First-principles data

Task: estimate the r²SCAN+D3(BJ) result for SnAlSe3 (space group P-31m).
Answer: electron effective mass 0.15 m_e

Task: estimate the DFT (PBEsol) result for CsKCa2P2 (space group P4mm).
Answer: electron effective mass 0.29 m_e

Task: estimate the HSE06 hybrid DFT result for AgBa2LiAs2 (space group P-6m2) (remark: doubtful).
Answer: electron effective mass 0.37 m_e

Q: What does WC give for SrBaKRbI6 (space group R3)?
A: The electron effective mass is 0.33 m_e.

Q: What does r2SCAN meta-GGA give for PbK2SeTe (space group P21/m)?
A: The electron effective mass is 0.40 m_e.

Task: estimate the PBEsol+D3 result for NaGeAs (space group P3m1) (remark: doubtful: the gap is so narrow that the bands may be inverted).
Answer: electron effective mass 0.21 m_e

Task: estimate the DFT-LDA result for Au2MgF8 (space group C2/m).
Answer: electron effective mass 1.17 m_e

Task: estimate the r2SCAN meta-GGA result for Ga4InP5 (space group Imm2).
Answer: electron effective mass 0.33 m_e

Task: estimate the DFT-LDA result for IrNaS2 (space group R3m).
Answer: electron effective mass 0.33 m_e

Q: What does r²SCAN+D3(BJ) give for CdBeGeS4 (space group I-4)?
A: The electron effective mass is 0.25 m_e.

Task: estimate the DFT (PBEsol) result for Zn2Cd2MgO5 (space group R3m) (remark: doubtful: the gap is so narrow that the bands may be inverted).
Answer: electron effective mass 0.09 m_e

Task: estimate the HLE17 result for Rb4SSe (space group R-3m).
Answer: electron effective mass 0.41 m_e

Q: What does TASK give for B5N4P (space group I-4) (remark: doubtful)?
A: The electron effective mass is 0.35 m_e.

Q: What does DFT (PBEsol) give for Sn2HfSiO8 (space group Cmmm)?
A: The electron effective mass is 0.29 m_e.

Task: estimate the DFT (PBEsol) result for Ag2MgSiTe4 (space group I-42m).
Answer: electron effective mass 0.09 m_e

Q: What does optB88-vdW give for Mg3Zn4O7 (space group R3m)?
A: The electron effective mass is 0.26 m_e.

Q: What does r2SCAN meta-GGA give for Mg3CaAs2N6 (space group P1)?
A: The electron effective mass is 0.30 m_e.

Q: What does optPBE-vdW give for Cd2Mg3STe4 (space group R3m)?
A: The electron effective mass is 0.19 m_e.

Q: What does HSE06 hybrid DFT give for Al2In3P2As3 (space group R3m)?
A: The electron effective mass is 0.10 m_e.

Q: What does r²SCAN+D4 give for Ag2KPO4 (space group I-42m)?
A: The electron effective mass is 0.42 m_e.

Task: estimate the DFT (PBEsol) result for TaAu3S4 (space group P-43m).
Answer: electron effective mass 0.22 m_e

Q: What does PBEsol+D3 give for SnSrS3 (space group R-3c)?
A: The electron effective mass is 0.41 m_e.

Q: What does DFT (PBEsol) give for Au4Se4Br3F (space group P1)?
A: The electron effective mass is 0.40 m_e.

Q: What does r²SCAN+SOC give for SnThRb2S4 (space group P2/m)?
A: The electron effective mass is 0.85 m_e.

Q: What does MVS give for SnMgGe2O4 (space group I4mm)?
A: The electron effective mass is 0.39 m_e.

Task: estimate the HSE06 hybrid DFT result for Al6PAs4Sb (space group P3m1).
Answer: electron effective mass 0.38 m_e

Q: What does r²SCAN+D3(BJ) give for ZrPtSSe3 (space group Pm) (remark: doubtful)?
A: The electron effective mass is 0.47 m_e.

Q: What does DFT (PBEsol) give for Ca4Sr2TeSe4S (space group C2) (remark: doubtful)?
A: The electron effective mass is 0.37 m_e.

Task: estimate the DFT (PBEsol) result for ZnCaBaTe3 (space group Cmcm).
Answer: electron effective mass 0.35 m_e

Q: What does DFT (PBEsol) give for Ra2Rb2S2O (space group Cm)?
A: The electron effective mass is 0.36 m_e.

Q: What does DFT (PBEsol) give for AlIn2Sc3N6 (space group Amm2) (remark: doubtful)?
A: The electron effective mass is 0.31 m_e.

Task: estimate the r2SCAN meta-GGA result for In2Cd3ZnP2N8 (space group P1).
Answer: electron effective mass 0.21 m_e